With r2SCAN+rVV10//rev-vdW-DF2, we obtain for the reaction cyclo[C(CH2CH3)(SiI2)CHCHCHCH]* → (EtCp)* + SiI2* on Ru/Si-terminated CsCl-type RuSi(110) (remark: not checked against measurements) an energy change of the surface reaction, each species adsorbed on its own of 0.31 eV.

Calculations on the reaction Ti(N(CH3)2)2Cl2* + H* → Ti(N(CH3)2)2Cl* + HCl* on Si-terminated C54-TiSi2(111) with rev-vdW-DF2 (remark: this method puts whole depositions too far uphill) yield an energy change of the surface reaction, each species adsorbed on its own of 1.53 eV.

With rev-vdW-DF2, we obtain for the reaction CH3CH(CH3)OH* → CH3C(CH3)OH* + H* on Rh(111) (remark: not checked against measurements) an energy change of the surface reaction, each species adsorbed on its own of -0.11 eV.

With r2SCAN+rVV10//rev-vdW-DF2, we obtain for the reaction AlCpCl2* → AlCl2* + (Cp)* on Al-terminated Al3Ti(110) (remark: this method puts whole depositions too far uphill) an energy change of the surface reaction, each species adsorbed on its own of 0.30 eV.

Calculations on the reaction O-H* + O-MoF5* → (O)2MoF4* + HF (later ligand exchange; following O-H* + MoF6 → O-MoF5* + HF; the grafted Mo is bonded to one O of the surface) on (0001)-oriented α-Al2O3 with a hydroxylated surface, 15.3 bridge-bonded OH per nm² (cell cross-section 1.37 nm² parallel to the surface) with ωB97M-V//r2SCAN+rVV10 (remark: not checked against measurements) yield an energy of reaction to the separated products of 1.10 eV, a reaction energy to separated products at the most favourable site found of 0.55 eV, a reaction energy with products still adsorbed of 0.50 eV and an energy required to desorb the gaseous product of 0.61 eV.

Calculations on the reaction Ti(C2H5)CpCl2* + H* → TiCpCl2* + C2H6* on Al-terminated γ-TiAl(110) with rev-vdW-DF2 (remark: this method puts whole depositions too far uphill) yield an energy change of the surface reaction, each species adsorbed on its own of -0.76 eV.

Calculations on the reaction C4H4N* + H2 → pyrrole + H* at a full inhibitor layer of pyrrole (bound by pyrrole → C4H4N* + ½ H2; 4.6 per nm²) on clean Mo(110) (cell footprint 1.54 nm²) with RPBE//r2SCAN+rVV10 (remark: r2SCAN+rVV10 missed its lab check on layers' densities and losses) yield a reaction energy with the products still adsorbed, referenced to the separated reactants of -1.00 eV, an overall energy change of reaction from isolated reactants to isolated products of -1.23 eV and an energy of desorption of the volatile product of -0.23 eV.

With rev-vdW-DF2, we obtain for the reaction Ti(N(CH3)2)2(NH3)Cl* → Ti(N(CH3)2)2Cl* + NH3* on N/Ti-terminated TiN(100) (remark: this method puts whole depositions too far uphill) an energy change of the surface reaction, each species adsorbed on its own of -0.01 eV.

Calculations on HCHO(a) → HCO(a) + H(a) on RhAl(110)-Al/Rh with RPBE//rev-vdW-DF2 (remark: not checked against measurements) yield an energy change of the surface reaction, each species adsorbed on its own of -0.32 eV.

Calculations on the bond scission step c-[C(CHC)CCCHCH]* → c-[CCCCHCH]* + CHC* on Ru(10-15) with RPBE//rev-vdW-DF2 (remark: not checked against measurements) yield an energy change of the surface reaction, each species adsorbed on its own of 0.03 eV.

With optB88-vdW//rev-vdW-DF2, we obtain for the reaction CHNH* → CNH* + H* on Al-terminated θ-CuAl2(001) (remark: not checked against measurements) an energy change of the surface reaction, each species adsorbed on its own of 0.90 eV.

Calculations on the reaction TaF5* + AlI2* → TaF4* + AlFI2* on Al-terminated Al3Ta(110) with rev-vdW-DF2 (remark: this method puts whole depositions too far uphill) yield an energy change of the surface reaction, each species adsorbed on its own of -0.78 eV.

Calculations on the reaction cyclo[CCH2CH2CHCCH2CH2CH]* + O* → cyclo[CCH2CH2CHCCHCH2CH]* + OH* on Ir(111) with RPBE//rev-vdW-DF2 (remark: not checked against measurements) yield an energy change of the surface reaction, each species adsorbed on its own of -0.10 eV.

Calculations on the loss of one H atom from adsorbed HCOO to the Cu(111) surface, leaving CO2* and H* with optB88-vdW//rev-vdW-DF2 (remark: not checked against measurements) yield an energy change of the surface reaction, each species adsorbed on its own of 0.30 eV.

With rev-vdW-DF2, we obtain for the elementary step NH2* → NH* + H* on the N-terminated (10-11) surface of ε-phase TaN (remark: not checked against measurements) an energy change of the surface reaction, each species adsorbed on its own of -0.64 eV.

Calculations on the reaction O-H* + O-Hf(NMe2)3* → (O)2Hf(NMe2)2* + HNMe2 (later ligand exchange; following O-H* + Hf(NMe2)4 → O-Hf(NMe2)3* + HNMe2; the grafted Hf is bonded to one O and one OH of the surface) on amorphous Ta2O5 with 4.7 OH/nm² (cell cross-section 1.27 nm² parallel to the surface) with HSE06-D3(BJ)//r2SCAN+rVV10 (remark: not checked against measurements; one patch of a glass that a learned potential made; the initial surface has a lower form) yield an energy of reaction to the separated products of 0.74 eV, a reaction energy to separated products at the most favourable site found of -0.17 eV and a reaction energy with products still adsorbed of -1.09 eV.